DFT results

crystal & space group & case & method & remark & result \\
\hline
ordered Ga$_{1.5}$Al$_{0.5}$O$_{3}$ & No. 148 & - & PBE0 & - & V/N 9.6 A^3/atom \\
Al$_{4}$V$_{4}$Nb$_{3}$Ta & No. 25 & - & vdW-DF3-opt1 & - & V/N 15.3 A^3/atom \\
Al$_{2}$InP$_{3}$ & No. 119 & [001] axis strained uniaxially by +1% & r2SCAN & - & lowest ω$_{opt}$(Γ) (< 0 if imaginary) 91.96 cm⁻¹; average κ$_{L}$ at 300 K 34.81 W m⁻¹ K⁻¹; basal-plane (⊥ c) lattice thermal conductivity at T = 300 K 40.73 W m⁻¹ K⁻¹; mean phonon thermal conductivity κ$_{ph}$ at 300 K, excluding phonon-isotope scattering 34.89 W m⁻¹ K⁻¹ \\
PtHf$_{3}$S$_{7}$Te & No. 160 & - & r2SCAN & without LO-TO splitting & highest phonon wavenumber at q = 0 (without LO–TO splitting) 342 cm⁻¹ \\